Calculated properties

crystal & space group & case & functional & remark & result & observed \\
\hline
Sc3Zr3Ni2 & Amm2 & - & r2SCAN & the magnetic order is undecided & maximum atomic magnetic moment μ$_{max}$ 0.24 Bohr magnetons; saturation magnetization 0.00 T; absolute value of the spin polarization at E$_F$ 0.00 %; ferromagnetic stabilization energy relative to the lowest competing magnetic order -3 meV per magnetic atom & - \\
CuGa$_2$O$_4$ & P2$_1$/m, monoclinic & transition: Néel & HSE06 fit to orders, Monte Carlo & from a model that lacks a coupling along its rows & Néel temperature T$_N$ from a fit to HSE06 energies of magnetic orderings 18 K & - \\
Zr$_3$Ta$_2$N$_6$ & P$\bar{3}$m1, trigonal & (0001) face & r2SCAN & - & workfunction 5.06 eV & - \\
Ni$_5$Ta$_4$O$_{15}$ & P$\bar{3}$, trigonal & - & HSE06 & - & theoretical smallest direct gap 4.43 eV; density ρ 8.18 g/cm3; formation energy with respect to competing phases 19 meV atom⁻¹ & - \\
orthorhombic ZnSnN$_2$ & Pna2$_1$, orthorhombic & - & r2SCAN & - & average volume per atom 13.5 A^3/atom & - \\
LiAl$_6$Sb$_6$Br & Pmn2$_1$, orthorhombic & - & r2SCAN+rVV10 & - & density ρ 4.04 g/cm3; formation energy with respect to competing phases 48 meV atom⁻¹; cohesive energy (E$_{coh}$) 3.43 eV atom⁻¹ & - \\
BiV$_3$O$_9$ & C222$_1$, orthorhombic & - & r2SCAN+rVV10 & - & magnetic moment per atom 0.00 Bohr magnetons per atom & - \\
CaCu5-type LaNi5 & P6/mmm & (20-21) surface & r2SCAN & - & workfunction 3.71 eV & LaNi5 (phase not stated): work function = 3.47 eV (1200 to 1450 K, thermionic, at maximum emission current, thermionic emission) \\